P6/mmm ScB2(10-11) on Fm-3m CaS(100); r²SCAN+rVV10; shortest interfacial contact distance: 2.00 Å; interfacial dipole: 1.57 eV
I4/mcm Cr5B3(001) on P42/nmc ZrO2(100); r²SCAN+rVV10; shortest interfacial contact distance: 1.98 Å; interfacial dipole: 1.59 eV
C2/m TiO(001) on P-1 In4Sn3O12(001); r²SCAN+rVV10; shortest interfacial contact distance: 1.81 Å; interfacial dipole: -1.55 eV
P6222 NbGe2(10-10) on Pnma CaH2(100); r²SCAN+rVV10; shortest interfacial contact distance: 1.91 Å; interfacial dipole: 0.60 eV
AlB2-type YSi2(10-10)/tetragonal Cs2HgO2(001); r²SCAN+rVV10; shortest interfacial contact distance: 3.62 Å; interfacial dipole: 1.79 eV
Fm-3m Pt(100) on I4/mmm Ca4As2O(001); r²SCAN+rVV10; shortest interfacial contact distance: 2.52 Å; interfacial dipole: 3.21 eV
tetragonal MoSi2(001)/chalcopyrite MgGeP2(110); r²SCAN+rVV10; shortest interfacial contact distance: 2.23 Å; interfacial dipole: -0.03 eV
cubic TiIr3(110)/perovskite LaRhO3(100); r²SCAN+rVV10; shortest interfacial contact distance: 1.81 Å; interfacial dipole: -0.21 eV
tetragonal SrNb4O6(001)/monoclinic TiS3(001); r²SCAN+rVV10; shortest interfacial contact distance: 2.86 Å; interfacial dipole: -3.26 eV
Fm-3m HoTe(100) on F-43m GaAs(110); r²SCAN+rVV10; shortest interfacial contact distance: 2.73 Å; interfacial dipole: -0.98 eV
Pnma ZrPtGe(100) on P41212 SiO2(001); r²SCAN+rVV10; shortest interfacial contact distance: 1.96 Å
orthorhombic PtSi(100)/h-YInO3(11-20); r²SCAN+rVV10; shortest interfacial contact distance: 1.66 Å; interfacial dipole: 1.68 eV
hexagonal Nb5N6(10-12)/rhombohedral AlF3(01-12); r²SCAN+rVV10; shortest interfacial contact distance: 1.95 Å; interfacial dipole: -2.48 eV
cubic HfRu(110)/hexagonal WSe2(0001); r²SCAN+rVV10; shortest interfacial contact distance: 2.60 Å; interfacial dipole: 0.17 eV
Fm-3m Rh2P(111) on F-43m BAs(111)B; r²SCAN+rVV10; shortest interfacial contact distance: 2.11 Å; interfacial dipole: -0.42 eV
cubic CoGa(110)/rock-salt PbPo(110); r²SCAN+rVV10; shortest interfacial contact distance: 2.67 Å; interfacial dipole: 0.82 eV
Pm-3m CoAl(110) on F-43m BAs(110); r²SCAN+rVV10; shortest interfacial contact distance: 2.14 Å; interfacial dipole: 0.05 eV
orthorhombic V3B4(001)/tetragonal AlInAs2(001) [zincblende (100)]; r²SCAN+rVV10; shortest interfacial contact distance: 2.53 Å; interfacial dipole: 0.13 eV
rutile RuO2(110)/cubic K2PdCl6(100); r²SCAN+rVV10; shortest interfacial contact distance: 2.31 Å; interfacial dipole: 0.56 eV
cubic TiIr3(100)/orthorhombic MoO3(100); r²SCAN+rVV10; shortest interfacial contact distance: 2.14 Å; interfacial dipole: -1.45 eV
hexagonal Zn(0001)/cubic ScPtSb(110); r²SCAN+rVV10; shortest interfacial contact distance: 2.75 Å; interfacial dipole: 0.22 eV
Pm-3m MgAu(110) on P-43m Cu3NbS4(110); r²SCAN+rVV10; shortest interfacial contact distance: 2.48 Å
D0a TaNi3(001)/rhombohedral Ga2O3(0001); r²SCAN+rVV10; shortest interfacial contact distance: 2.08 Å; interfacial dipole: 0.10 eV
tetragonal Mo2B(001)/orthorhombic BaMgF4(010); r²SCAN+rVV10; shortest interfacial contact distance: 2.27 Å; interfacial dipole: 1.99 eV